Calculations on a vacancy of N next to interstitial H in BN (F-43m) with DFT-r2SCAN (remark: v_N–H_i can rearrange into a lower defect) yield a transition level ε(+/0) measured from the VBM of 2.89 eV.

Calculations on interstitial O in yavapaiite-type BaGe(PO4)2 (C2/m) with r²SCAN with HSE06 band edges (remark: further charges may be stable) yield a transition level ε(+/0) measured from the VBM of 1.47 eV, a donor ionization energy (+/0) of 5.07 eV, a transition level ε(0/2-) measured from the VBM of 3.37 eV and a transition level ε(0/2-) measured down from the CBM of 3.17 eV.

Calculations on tantalum incorporated on the zirconium sublattice paired with magnesium incorporated on the zirconium sublattice in monoclinic ZrO2 (P2_1/c) with PBE0 yield a transition level ε(-/2-) measured from the VBM of 5.36 eV.

Calculations on an oxygen-site vacancy in β-TeO2 (Pbca) (8c site (0.21, 0.08, 0.67)) with r²SCAN+rVV10 with HSE06 band edges (remark: further charges may be stable) yield a transition level ε(2+/0) measured from the VBM of 1.53 eV and a transition level ε(2+/0) measured down from the CBM of 1.76 eV.

With PBE0, we obtain for a hafnium-site vacancy paired with fluorine incorporated on the oxygen sublattice in monoclinic HfO2 (remark: the host may rearrange around F_O–v_Hf(-1)) a transition level ε(-/3-) measured from the VBM of 2.20 eV.

With DFT-HSE06, we obtain for tin incorporated on the indium sublattice in tetragonal In2AlAs3 (I-4m2) a transition level ε(+/0) measured from the VBM of 1.12 eV and a donor ionization energy (+/0) of 0.00 eV.

Calculations on P on S's site in KPt2S3 (R-3m) with r²SCAN with HSE06 band edges yield a transition level ε(+/0) measured from the VBM of 0.70 eV, a donor ionization energy (+/0) of 1.42 eV, an acceptor ionization energy (0/-) of 1.27 eV and a transition level ε(0/-) measured down from the CBM of 0.84 eV.

Calculations on nitrogen incorporated on the oxygen sublattice paired with germanium incorporated on the yttrium sublattice in cubic Y2O3 (Ia-3) with DFT-HSE06 yield a transition level ε(0/2-) measured from the VBM of 4.10 eV and a transition level ε(0/2-) measured down from the CBM of 1.56 eV.